{"compound": "Mg₃W₂Al₁₈", "space_group": "Fd-3m, #227", "method": "r2SCAN", "bulk modulus B [GPa]": 100}
{"compound": "ScPt₇Ge₂", "space_group": "I4/mmm, #139", "method": "r2SCAN", "bulk modulus B [GPa]": 206}
{"compound": "CaP₃O₉", "space_group": "C222₁, #20", "method": "r2SCAN", "bulk modulus B [GPa]": 52}
{"compound": "PtSbTe", "space_group": "Pmn21", "method": "r2SCAN+rVV10", "bulk modulus B [GPa]": 105}
{"compound": "Pt₂AuGa₄", "space_group": "C2/m, #12", "method": "r2SCAN", "bulk modulus B [GPa]": 124}
{"compound": "TiTa₂Mn", "space_group": "P4/mmm, #123", "method": "r2SCAN", "bulk modulus B [GPa]": 191}
{"compound": "Pt₂InSi₂", "space_group": "C2/m, #12", "method": "r2SCAN", "bulk modulus B [GPa]": 148}
{"compound": "MgRuGa2", "space_group": "P21/c", "method": "r2SCAN", "bulk modulus B [GPa]": 105}
{"compound": "Ag2MgSiSe3S", "space_group": "Cm", "method": "r2SCAN", "bulk modulus B [GPa]": 56}
{"compound": "YScPt4Si2", "space_group": "Amm2", "method": "r2SCAN", "bulk modulus B [GPa]": 177}
{"compound": "manganese(II) iodate (Mn(IO₃)₂)", "space_group": "P2₁, #4", "method": "r2SCAN", "bulk modulus B [GPa]": 31}
{"compound": "V12MnGe3", "space_group": "Pmmm", "method": "r2SCAN", "bulk modulus B [GPa]": 179}
{"compound": "Ra₂NCl", "space_group": "R-3m, #166", "method": "r2SCAN+rVV10", "bulk modulus B [GPa]": 42}
{"compound": "lead(II) hexanoate (C₁₂H₂₂O₄Pb)", "space_group": "P-1, #2", "method": "r2SCAN+rVV10", "bulk modulus B [GPa]": 14}
{"compound": "ThCr2Si2-type NdCo₂Si₂", "method": "r2SCAN", "bulk modulus B [GPa]": 141}
{"compound": "copper nickel tin sulfide (Cu₂NiSnS₄)", "space_group": "P1, #1", "method": "r2SCAN", "bulk modulus B [GPa]": 76}
{"compound": "Zr3Zn4Al2", "space_group": "C2/m", "method": "r2SCAN", "bulk modulus B [GPa]": 116}
{"compound": "ordered Hf₀.₇₅Ti₀.₂₅Sb₀.₅P₀.₅", "space_group": "P3m1, #156", "method": "r2SCAN", "bulk modulus B [GPa]": 126}
{"compound": "HfRh₂Si₂", "space_group": "I4/mmm, #139", "method": "r2SCAN", "bulk modulus B [GPa]": 210}
{"compound": "NbWCr2", "space_group": "Fm-3m", "method": "r2SCAN", "bulk modulus B [GPa]": 239}
{"compound": "CaLa₂InN", "space_group": "P4/mmm, #123", "method": "r2SCAN+rVV10", "bulk modulus B [GPa]": 67}
{"compound": "CuScSeS", "space_group": "C2/m, #12", "method": "r2SCAN", "bulk modulus B [GPa]": 68}
{"compound": "Y8As3PS3", "space_group": "R-3m", "method": "r2SCAN", "bulk modulus B [GPa]": 80}
{"compound": "YScNi₂Ga₂", "space_group": "P-3m1, #164", "method": "r2SCAN", "bulk modulus B [GPa]": 104}
{"compound": "Gd3WB7", "space_group": "Cmcm", "method": "r2SCAN", "bulk modulus B [GPa]": 168}
{"compound": "SrLa₃Co₈P₈", "space_group": "P4/mmm, #123", "method": "r2SCAN", "bulk modulus B [GPa]": 112}
{"compound": "BaLaCuS₃", "space_group": "Cmcm, #63", "method": "r2SCAN+rVV10", "bulk modulus B [GPa]": 54}
{"compound": "Ta₆FeIn", "space_group": "Pm-3, #200", "method": "r2SCAN", "bulk modulus B [GPa]": 185}
{"compound": "Mg₂(SeO₃)F₂", "space_group": "Pnma, #62", "method": "r2SCAN", "bulk modulus B [GPa]": 78}
{"compound": "CaSn₃S₄", "space_group": "Cmmm, #65", "method": "r2SCAN", "bulk modulus B [GPa]": 59}
{"compound": "TiAl₂Si", "space_group": "I4/mmm, #139", "method": "r2SCAN", "bulk modulus B [GPa]": 125}
{"compound": "Ba2RhPdGa6", "space_group": "R-3m", "method": "r2SCAN", "bulk modulus B [GPa]": 74}